Calculated properties

| Formula | System | Functional | Remark | Result |
|---|---|---|---|---|
| a-InGaZnO4 | O atom (neighbours Ga at 1.93 Å (which has 6 O), In at 2.16 Å (5 O), In at 2.19 Å (5 O)), defect-free, quenched sample 4, 1 eV broadening, energy scale calibrated to ZnO's measured peak | r²SCAN with half a core hole | such values missed their lab check; a learned potential made the glass | onset of the O K-edge absorption (where the cross-section reaches 0.25 Mb) 531.37 eV; centroid of the O K-edge absorption (over 528 to 548 eV) 538.53 eV; peak energy of the O K-edge absorption (1st of 3 peaks) 532.7 eV; peak energy of the O K-edge absorption (2nd of 3 peaks) 534.8 eV; peak energy of the O K-edge absorption (3rd of 3 peaks) 539.5 eV |
| amorphous mixed oxide of indium, gallium and zinc in the atomic proportions 1:3:2 | O atom (neighbours Ga at 1.85 Å (which has 4 O), Ga at 1.99 Å (4 O), Zn at 1.99 Å (4 O), In at 2.37 Å (5 O); 2.45 Å from the defect) at an O vacancy (charge 0; the missing O was bonded to 2 In and 1 Ga; nearest metals In at 1.6 Å, Ga at 1.9 Å, In at 2.0 Å, Ga at 3.2 Å and Ga at 3.2 Å), 1 eV broadening, energy scale calibrated to ZnO's measured peak | LAK with a full core hole on r²SCAN geometries | such values missed their lab check; a learned potential made the glass | onset of the O K-edge absorption (where the cross-section reaches 0.25 Mb) 531.75 eV; centroid of the O K-edge absorption (over 528 to 548 eV) 538.50 eV; peak energy of the O K-edge absorption (1st of 3 peaks) 534.8 eV; peak energy of the O K-edge absorption (2nd of 3 peaks) 536.5 eV; peak energy of the O K-edge absorption (3rd of 3 peaks) 545.5 eV |
| amorphous mixed oxide of indium, gallium and zinc in the atomic proportions 1:3:6 | mean spectrum of 8 random O atoms, defect-free, quenched sample 2, 1 eV broadening, energy scale calibrated to ZnO's measured peak | r²SCAN with a full core hole | such values missed their lab check; a learned potential made the glass | onset of the O K-edge absorption (where the cross-section reaches 0.25 Mb) 532.45 eV; centroid of the O K-edge absorption (over 528 to 548 eV) 538.57 eV; peak energy of the O K-edge absorption (the only peak) 534.9 eV |
| amorphous In-Ga-Zn oxide (In:Ga:Zn = 5:1:6) | O atom (neighbours Ga at 1.88 Å (which has 4 O), Zn at 2.02 Å (4 O), In at 2.15 Å (6 O), Zn at 2.19 Å (5 O)), defect-free, quenched sample 2, 1 eV broadening, energy scale calibrated to ZnO's measured peak | r²SCAN with half a core hole | such values missed their lab check; a learned potential made the glass | onset of the O K-edge absorption (where the cross-section reaches 0.25 Mb) 532.24 eV; centroid of the O K-edge absorption (over 528 to 548 eV) 538.70 eV; peak energy of the O K-edge absorption (1st of 2 peaks) 535.1 eV; peak energy of the O K-edge absorption (2nd of 2 peaks) 538.7 eV |
| amorphous Ga2O3 | O atom (neighbours Ga at 1.80 Å (which has 4 O), Ga at 1.89 Å (6 O), Ga at 2.14 Å (6 O)), defect-free, quenched sample 4, 1 eV broadening, energy scale calibrated to ZnO's measured peak | r²SCAN with half a core hole | such values missed their lab check; a learned potential made the glass | onset of the O K-edge absorption (where the cross-section reaches 0.25 Mb) 532.60 eV; centroid of the O K-edge absorption (over 528 to 548 eV) 539.24 eV; peak energy of the O K-edge absorption (1st of 3 peaks) 534.9 eV; peak energy of the O K-edge absorption (2nd of 3 peaks) 539.6 eV; peak energy of the O K-edge absorption (3rd of 3 peaks) 543.2 eV |
| amorphous ternary oxide containing indium and zinc in a mole ratio of 1 to 3 | O atom (neighbours Zn at 1.96 Å (which has 4 O), Zn at 2.05 Å (4 O), In at 2.07 Å (5 O), Zn at 2.36 Å (5 O), Zn at 2.44 Å (5 O)), defect-free, quenched sample 2, 1 eV broadening, energy scale calibrated to ZnO's measured peak | LAK with a full core hole on r²SCAN geometries | such values missed their lab check; a learned potential made the glass | onset of the O K-edge absorption (where the cross-section reaches 0.25 Mb) 531.57 eV; centroid of the O K-edge absorption (over 528 to 548 eV) 538.32 eV; peak energy of the O K-edge absorption (1st of 3 peaks) 533.5 eV; peak energy of the O K-edge absorption (2nd of 3 peaks) 544.9 eV; peak energy of the O K-edge absorption (3rd of 3 peaks) 546.4 eV |
| amorphous mixed oxide of indium, gallium and zinc in the atomic proportions 1:2:1 | hydroxyl's O at interstitial H (charge +1) | r²SCAN with a full core hole | such values missed their lab check; a learned potential made the glass; some sites include a lasting rearrangement of the glass | onset of the O K-edge absorption (where the cross-section reaches 0.25 Mb, with 1 eV broadening, calibrated to ZnO's measured peak, mean over 15 sites) 533.70 eV; onset of the O K-edge absorption (where the cross-section reaches 0.25 Mb, with 1 eV broadening, calibrated to ZnO's measured peak, lowest of 15 sites) 533.09 eV; onset of the O K-edge absorption (where the cross-section reaches 0.25 Mb, with 1 eV broadening, calibrated to ZnO's measured peak, highest of 15 sites) 534.32 eV; scatter (1σ) of the onset of the O K-edge absorption (over 15 sites) 0.41 eV; centroid of the O K-edge absorption (over 528 to 548 eV, with 1 eV broadening, calibrated to ZnO's measured peak, mean over 15 sites) 539.48 eV; centroid of the O K-edge absorption (over 528 to 548 eV, with 1 eV broadening, calibrated to ZnO's measured peak, lowest of 15 sites) 539.05 eV |
| amorphous ternary oxide containing indium and gallium in a mole ratio of 1 to 1 | O atom (neighbours In at 2.09 Å (which has 6 O), In at 2.10 Å (6 O), In at 2.13 Å (5 O)), defect-free, quenched sample 3, 1 eV broadening, energy scale calibrated to ZnO's measured peak | LAK with a full core hole on r²SCAN geometries | such values missed their lab check; a learned potential made the glass | onset of the O K-edge absorption (where the cross-section reaches 0.25 Mb) 531.36 eV; centroid of the O K-edge absorption (over 528 to 548 eV) 538.34 eV; peak energy of the O K-edge absorption (1st of 3 peaks) 533.0 eV; peak energy of the O K-edge absorption (2nd of 3 peaks) 536.3 eV; peak energy of the O K-edge absorption (3rd of 3 peaks) 539.5 eV |
| amorphous mixed oxide of indium, gallium and zinc in the atomic proportions 10:1:1 | mean spectrum of 8 random O atoms, defect-free, quenched sample 2, 1 eV broadening, energy scale calibrated to ZnO's measured peak | r²SCAN with half a core hole | such values missed their lab check; a learned potential made the glass | onset of the O K-edge absorption (where the cross-section reaches 0.25 Mb) 531.28 eV; centroid of the O K-edge absorption (over 528 to 548 eV) 538.34 eV; peak energy of the O K-edge absorption (1st of 2 peaks) 533.7 eV; peak energy of the O K-edge absorption (2nd of 2 peaks) 537.9 eV |
| amorphous In-Ga-Zn oxide (In:Ga:Zn = 5:1:3) | O atom (of a hydroxyl; neighbours Ga at 1.92 Å (which has 4 O), Zn at 2.04 Å (4 O), In at 2.47 Å (6 O); H at 1.002 Å; 1.0 Å from the defect) at interstitial H (charge +1; as a hydroxyl; nearest metals Zn at 2.2 Å, Ga at 2.4 Å, In at 2.5 Å, In at 2.8 Å and In at 2.9 Å), 1 eV broadening, energy scale calibrated to ZnO's measured peak | r²SCAN with a full core hole | such values missed their lab check; a learned potential made the glass | onset of the O K-edge absorption (where the cross-section reaches 0.25 Mb) 533.89 eV; centroid of the O K-edge absorption (over 528 to 548 eV) 539.52 eV; peak energy of the O K-edge absorption (the only peak) 537.8 eV |
| a-In2O3 | O atom (neighbours In at 2.06 Å (which has 5 O), In at 2.26 Å (6 O), In at 2.33 Å (6 O), In at 2.37 Å (6 O)), defect-free, quenched sample 3, 1 eV broadening, energy scale calibrated to ZnO's measured peak | r²SCAN with half a core hole | such values missed their lab check; a learned potential made the glass | onset of the O K-edge absorption (where the cross-section reaches 0.25 Mb) 531.24 eV; centroid of the O K-edge absorption (over 528 to 548 eV) 538.12 eV; peak energy of the O K-edge absorption (1st of 3 peaks) 533.3 eV; peak energy of the O K-edge absorption (2nd of 3 peaks) 537.5 eV; peak energy of the O K-edge absorption (3rd of 3 peaks) 544.8 eV |
| amorphous mixed oxide of indium, gallium and zinc in the atomic proportions 3:1:2 | O atom (of those within 4 Å) whose 1s level changes most at an O vacancy (charge +2) | r²SCAN with half a core hole | such values missed their lab check; a learned potential made the glass; some sites include a lasting rearrangement of the glass | onset of the O K-edge absorption (where the cross-section reaches 0.25 Mb, with 1 eV broadening, calibrated to ZnO's measured peak, mean over 16 sites) 531.51 eV; onset of the O K-edge absorption (where the cross-section reaches 0.25 Mb, with 1 eV broadening, calibrated to ZnO's measured peak, lowest of 16 sites) 530.35 eV; onset of the O K-edge absorption (where the cross-section reaches 0.25 Mb, with 1 eV broadening, calibrated to ZnO's measured peak, highest of 16 sites) 532.66 eV; scatter (1σ) of the onset of the O K-edge absorption (over 16 sites) 0.61 eV; centroid of the O K-edge absorption (over 528 to 548 eV, with 1 eV broadening, calibrated to ZnO's measured peak, mean over 16 sites) 538.58 eV; centroid of the O K-edge absorption (over 528 to 548 eV, with 1 eV broadening, calibrated to ZnO's measured peak, lowest of 16 sites) 537.87 eV |
| amorphous mixed oxide of indium, gallium and zinc in the atomic proportions 2:2:1 | O atom (neighbours In at 2.07 Å (which has 5 O), In at 2.09 Å (6 O), In at 2.12 Å (6 O)), defect-free, quenched sample 2, 1 eV broadening, energy scale calibrated to ZnO's measured peak | LAK with a full core hole on r²SCAN geometries | such values missed their lab check; a learned potential made the glass | onset of the O K-edge absorption (where the cross-section reaches 0.25 Mb) 531.20 eV; centroid of the O K-edge absorption (over 528 to 548 eV) 538.24 eV; peak energy of the O K-edge absorption (1st of 4 peaks) 533.2 eV; peak energy of the O K-edge absorption (2nd of 4 peaks) 536.8 eV; peak energy of the O K-edge absorption (3rd of 4 peaks) 539.4 eV; peak energy of the O K-edge absorption (4th of 4 peaks) 546.6 eV |
| amorphous mixed oxide of indium, gallium and zinc in the atomic proportions 2:1:2 | O atom (neighbours Zn at 1.95 Å (which has 4 O), In at 2.08 Å (5 O), Ga at 2.15 Å (5 O), Zn at 2.18 Å (5 O)), defect-free, quenched sample 2, 1 eV broadening, energy scale calibrated to ZnO's measured peak | r²SCAN with half a core hole | such values missed their lab check; a learned potential made the glass | onset of the O K-edge absorption (where the cross-section reaches 0.25 Mb) 531.11 eV; centroid of the O K-edge absorption (over 528 to 548 eV) 538.77 eV; peak energy of the O K-edge absorption (1st of 4 peaks) 534.1 eV; peak energy of the O K-edge absorption (2nd of 4 peaks) 537.0 eV; peak energy of the O K-edge absorption (3rd of 4 peaks) 540.4 eV; peak energy of the O K-edge absorption (4th of 4 peaks) 544.4 eV |
| amorphous mixed oxide of indium, gallium and zinc in the atomic proportions 1:1:4 | O atom (neighbours Ga at 1.81 Å (which has 4 O), Zn at 1.94 Å (4 O), Ga at 1.98 Å (4 O); 2.94 Å from the defect) at an O vacancy (charge 0; the missing O was bonded to 1 In, 1 Ga and 2 Zn; nearest metals Ga at 1.6 Å, Zn at 1.7 Å, In at 2.4 Å, Zn at 2.6 Å and Zn at 3.3 Å), 1 eV broadening, energy scale calibrated to ZnO's measured peak | r²SCAN with half a core hole | such values missed their lab check; a learned potential made the glass | onset of the O K-edge absorption (where the cross-section reaches 0.25 Mb) 531.60 eV; centroid of the O K-edge absorption (over 528 to 548 eV) 539.07 eV; peak energy of the O K-edge absorption (1st of 3 peaks) 533.8 eV; peak energy of the O K-edge absorption (2nd of 3 peaks) 537.7 eV; peak energy of the O K-edge absorption (3rd of 3 peaks) 545.3 eV |
| amorphous ternary oxide containing indium and zinc in a mole ratio of 1 to 1 | O atom (neighbours Zn at 1.90 Å (which has 4 O), Zn at 2.04 Å (4 O), In at 2.11 Å (6 O), In at 2.21 Å (6 O)), defect-free, quenched sample 1, 1 eV broadening, energy scale calibrated to ZnO's measured peak | LAK with a full core hole on r²SCAN geometries | such values missed their lab check; a learned potential made the glass | onset of the O K-edge absorption (where the cross-section reaches 0.25 Mb) 531.77 eV; centroid of the O K-edge absorption (over 528 to 548 eV) 538.61 eV; peak energy of the O K-edge absorption (1st of 2 peaks) 535.3 eV; peak energy of the O K-edge absorption (2nd of 2 peaks) 538.3 eV |
| amorphous mixed oxide of indium, gallium and zinc in the atomic proportions 3:1:1 | O atom (neighbours Ga at 1.85 Å (which has 4 O), Zn at 1.95 Å (4 O), In at 2.24 Å (6 O), In at 2.30 Å (5 O)), defect-free, quenched sample 4, 1 eV broadening, energy scale calibrated to ZnO's measured peak | r²SCAN with a full core hole | such values missed their lab check; a learned potential made the glass | onset of the O K-edge absorption (where the cross-section reaches 0.25 Mb) 532.22 eV; centroid of the O K-edge absorption (over 528 to 548 eV) 538.67 eV; peak energy of the O K-edge absorption (1st of 4 peaks) 534.8 eV; peak energy of the O K-edge absorption (2nd of 4 peaks) 537.3 eV; peak energy of the O K-edge absorption (3rd of 4 peaks) 540.3 eV; peak energy of the O K-edge absorption (4th of 4 peaks) 547.2 eV |
| amorphous mixed oxide of indium, gallium and zinc in the atomic proportions 4:1:1 | O atom (neighbours In at 2.06 Å (which has 6 O), In at 2.08 Å (6 O), In at 2.11 Å (6 O)), defect-free, quenched sample 3, 1 eV broadening, energy scale calibrated to ZnO's measured peak | r²SCAN with a full core hole | such values missed their lab check; a learned potential made the glass | onset of the O K-edge absorption (where the cross-section reaches 0.25 Mb) 531.25 eV; centroid of the O K-edge absorption (over 528 to 548 eV) 538.27 eV; peak energy of the O K-edge absorption (1st of 2 peaks) 532.9 eV; peak energy of the O K-edge absorption (2nd of 2 peaks) 539.0 eV |
| amorphous mixed oxide of indium, gallium and zinc in the atomic proportions 4:2:3 | O atom (neighbours Zn at 1.91 Å (which has 4 O), Zn at 2.05 Å (5 O), In at 2.13 Å (6 O)), defect-free, quenched sample 4, 1 eV broadening, energy scale calibrated to ZnO's measured peak | r²SCAN with a full core hole | such values missed their lab check; a learned potential made the glass | onset of the O K-edge absorption (where the cross-section reaches 0.25 Mb) 531.21 eV; centroid of the O K-edge absorption (over 528 to 548 eV) 538.48 eV; peak energy of the O K-edge absorption (the only peak) 533.7 eV |
| amorphous mixed oxide of indium, gallium and zinc in the atomic proportions 2:1:1 | O atom (neighbours Ga at 1.84 Å (which has 4 O), Zn at 2.19 Å (4 O), In at 2.26 Å (5 O), In at 2.35 Å (5 O); 2.91 Å from the defect) at an O vacancy (charge 0; the missing O was bonded to 2 In, 1 Ga and 1 Zn; nearest metals Ga at 1.7 Å, In at 2.0 Å, In at 2.2 Å, Zn at 2.2 Å and Zn at 3.1 Å), 1 eV broadening, energy scale calibrated to ZnO's measured peak | r²SCAN with half a core hole | such values missed their lab check; a learned potential made the glass; it may ionize in a larger cell | onset of the O K-edge absorption (where the cross-section reaches 0.25 Mb) 531.31 eV; centroid of the O K-edge absorption (over 528 to 548 eV) 538.35 eV; peak energy of the O K-edge absorption (1st of 2 peaks) 534.4 eV; peak energy of the O K-edge absorption (2nd of 2 peaks) 539.1 eV |